Calculated properties

C₃Cl₃N₃ in C2/c, pressure: 2 GPa by DD-r²SCANH => computed minimum direct energy gap 6.846 eV
Al5Sb3Se3 in Pmm2, +2.4% uniaxial strain along [010], other dimensions held by RS-DDH => computed minimum direct energy gap 1.486 eV
K4Pb4As2SbP in Cm by HSE06 => computed minimum direct energy gap 0.885 eV
In₂S₂Se in R-3m, using the Sb₂S₂Se cell parameters by LDA => computed minimum direct energy gap 0.683 eV
InGaB₂As₄ in P1 by PBE0 => computed minimum direct energy gap 1.575 eV
C10H2I2O2S2 in P21/c, at 3 GPa by HSE12 => computed minimum direct energy gap 1.318 eV, harmonic average of the effective mass of holes over crystal directions 0.990 mₑ
In3Ga5Se5S3 in P3m1, +1.5% biaxial strain in the (0001) plane, other dimensions held by r²SCAN+D3(BJ) => computed minimum direct energy gap 0.995 eV
rock-salt KBr, [111] axis strained by +3%, remaining dimensions unchanged by GW (G0W0@r²SCAN) => computed minimum direct energy gap 7.272 eV [measured: unstrained KBr (Fm-3m): band gap 7.6 eV]